{"compound": "a-GaZnO (Ga:Zn = 1:5)", "system": "O atom (bonded to 1 Ga and 3 Zn; 2.85 Å from the defect) at interstitial H (charge -1; as a hydroxyl; nearest metals Zn at 2.3 Å, Zn at 2.3 Å, Ga at 2.4 Å, Zn at 2.4 Å and Zn at 2.6 Å)", "method": "r²SCAN", "remark": "not checked against measurements; a learned potential made the glass; it may ionize in a larger cell; metals trap two of the electrons, and in HSE06 such forms are almost never as stable as charge +1; without the cell's charged background, about 0.2 eV higher per unit of positive charge; with the core hole its sign may differ", "initial-state O 1s binding-energy shift (relative to its element's mean in the defect-free film) [eV]": 0.04, "initial-state O 1s binding-energy shift (relative to the same atom without the defect) [eV]": -0.10}